a-SiO2 (4.1 OH/nm²), C atom (in a molecule with no bond to the surface; bonded to 3 H and N; one of 2 alike) of intact adsorbed SiMe3(NMe2), coverage 0.69 per nm²
functional: r²SCAN ΔSCF on r²SCAN+rVV10 geometries
remark: its lab check passed, but had no case like this; one small patch, and a learned potential made the glass; the surface is metastable, as it has a lower form
C 1s core-electron binding energy (CEBE) from the adsorbate-free substrate's vacuum level on a scale anchored to one measured line: 291.35 eV